Simulation summary

half-Heusler LiZnAs (F-43m), (110) surface / r2SCAN meta-GGA / ionization potential 4.13 eV
CuGa₂AsSe₂ (I-4m2, #119), (001)-oriented surface / r2SCAN meta-GGA / ionization potential 4.87 eV
CaCu₂O₄ (I4₁/a, #88), (110)-oriented surface / r2SCAN meta-GGA / ionization potential 5.37 eV
LiSmS2 (I41/amd), (100) surface / r2SCAN meta-GGA (remark: 4f levels left out) / ionization potential 5.50 eV
LiMgVO₄ (Cmcm, #63), (010)-oriented surface / r2SCAN meta-GGA / ionization potential 8.01 eV
ordered AlSb₀.₅P₀.₅ (P-4m2, #115), (112)-oriented surface / r2SCAN meta-GGA / ionization potential 5.30 eV
DyAgTe2 (P-421m), (001) surface / r2SCAN+rVV10 (remark: 4f levels left out) / ionization potential 5.38 eV
Ag2CdSiSe2S2 (C2), (100) surface / r2SCAN meta-GGA / ionization potential 5.17 eV